Computed values

crystal  case  functional  remark  result
a-Si3N4 surface bearing 4.3 NH2 groups and 4.3 NH groups per nm²  reaction [C2F3O2]* + Ru(tmm)(CO)3 → [C2F3O2]Ru(tmm)(CO)2* + CO (Ru(tmm)(CO)3 = tricarbonyl(trimethylenemethane)ruthenium) at a full inhibitor layer of CF3COOH (bound by CF3COOH + NH2* → C2O2F3* + NH3; 3.4 per nm²), less one molecule per cell,, 1.16 nm² of surface per supercell  HSE06-D3(BJ)//r²SCAN+rVV10  not checked against measurements; its edge-sharing tetrahedra may be unusually reactive; one patch of a glass that a learned potential made; the separated products may be too high; the slab has a lower form  reaction energy including product desorption, relative to the separated reactants 1.07 eV
a-Al2O3 (7.2 OH/nm²)  reaction [CH3O3S]* + MoCl5 → Cl* + [CH3O3S]MoCl4 at a full inhibitor layer of methanesulfonic acid (bound by MeSO3H + OH* → CH3SO3* + H2O; 3.6 per nm²), 1.11 nm² of surface per supercell  optB88-vdW//r²SCAN+rVV10  not checked against measurements; from a constrained structure, not a true saddle; one patch of a glass that a learned potential made; the slab has a lower form; the true top may be higher  ΔETS (vs. separated reactants) 0.03 eV; barrier height measured from the adsorbed state 1.19 eV